DFT results

1. monoclinic Co₂Cu₃NiSn₂ (Pm, monoclinic), -1% uniaxial strain along [001]: SOGGA11 density of states N(E) averaged over approximately E_F ± 0.2 eV 0.791 states/eV per atom, spin polarization around the Fermi energy -30.68 %, maximum spin magnetic moment on a single atom 0.794 μ_B
2. WCd6 (Fm-3m): optB88-vdW compression modulus 86 GPa